At the GGA-PBEsol level, the (11-20) surface plane of niobium vanadium carbide NbVC (P3m1, trigonal) (6.0 Å slab) shows a work function φ of 3.5 eV.
According to GGA-PBE, a (11-20)-oriented film of palladium monotelluride (PdTe) (thickness ≈ 10 Å, Ni substituted for the outermost Pd) has a work function φ of 4.6 eV.
At the WC level, the (100) surface plane of Ru2CuAl6 intermetallic (C2/m, monoclinic) (16.7 Å slab) shows a work function φ of 3.8 eV.
According to GGA-PBEsol, the (11-20) surface of WCo (P-6m2) (6.7 Å film) has a work function φ of 4.3 eV.
At the DFT-LDA level, the (010) surface plane of orthorhombic molybdenum hemicarbide (9.0 Å slab) shows a work function φ of 4.5 eV. When Mo2C (phase not stated) is measured, the work function is 4.74 eV.
According to WC, the (10-10) surface plane of W2Ta intermetallic (P-3m1, trigonal) (3.9 Å slab) has a work function φ of 4.5 eV.
At the GGA-PBEsol level, the (010) surface plane of CrNb2CN2 (Imm2, orthorhombic) (4.3 Å slab) shows a work function φ of 3.6 eV.
According to GGA-PBEsol, the (100) surface plane of Nb3CN2 (C2/m, monoclinic) (4.7 Å slab) has a work function φ of 4.1 eV.
According to DFT-LDA, the (11-20) surface plane of HfMoCN (P3m1, trigonal) (5.9 Å slab) has a work function φ of 4.2 eV.
According to GGA-PBE, the (111) surface plane of copper (Cu) (Fm-3m, cubic) (10.5 Å slab) has a work function φ of 4.8 eV. In experiments on the (111) surface of Cu (Fm-3m), the work function is 4.94 eV (fcc, single crystal, (111) face, photoemission).
At the r²SCAN level, the (100) surface of W2MoGe2Si4 (Fmm2) (4.6 Å film) shows a work function φ of 4.7 eV.
According to GGA-PBE, the (11-20) surface of Bh CoPt (P-6m2) (6.7 Å film) has a work function φ of 4.5 eV.
According to GGA-PBEsol, the (001) surface plane of CoNiAl2 intermetallic (P21, monoclinic) (4.6 Å slab) has a work function φ of 4.4 eV.
According to r²SCAN, a substitutional aluminum impurity at the lead site in a sheet of plumbous oxide (PbO) (doped with 6.25% aluminum) has a work function φ of 2.1 eV.
According to GGA-PBE, the (110) surface plane of hafnium titanium nitride HfTiN2 (P4/mmm, tetragonal) (10.9 Å slab) has a work function φ of 2.4 eV.
According to GGA-PBE, the (010) surface plane of HfZr2Ni3Al3 intermetallic (Amm2, orthorhombic) (11.8 Å slab) has a work function φ of 3.7 eV.
According to GGA-PBEsol, the (10-10) surface plane of tantalum molybdenum nitride TaMo3N4 (P-3m1, trigonal) (12.3 Å slab) has a work function φ of 4.7 eV.
According to GGA-PBEsol, the (010) surface plane of titanium niobium nitride TiNb2N3 (Cmcm, orthorhombic) (22.9 Å slab) has a work function φ of 3.7 eV.
According to GGA-PBEsol, the (100) surface plane of palladium nickel germanide PdNiGe2 (Pmn21, orthorhombic) (3.6 Å slab) has a work function φ of 4.8 eV.
At the GGA-PBEsol level, the (110) surface plane of CoCu2 intermetallic (C2/m, monoclinic) (9.4 Å slab) shows a work function φ of 4.3 eV.
At the PW91 level, a (110) film of SnSe (about 11 Å thick, with Te for the outermost Se) (remark: doubtful: the k-mesh, or the interpolation on it, may be too coarse) shows a work function φ of 4.3 eV.
According to GGA-PBEsol, the (010) surface plane of FeTeS (Pmn21, orthorhombic) (19.4 Å slab) (remark: doubtful) has a work function φ of 4.9 eV.
At the r²SCAN level, the (001) surface of B20 PtAl (P213) (7.3 Å film) shows a work function φ of 4.6 eV.
At the DFT-LDA level, the (111) surface plane of alpha-elemental tantalum (22.0 Å slab) shows a work function φ of 4.1 eV. In experiments on it, the work function is 4 eV (bcc, single crystal, (111) face, thermionic emission).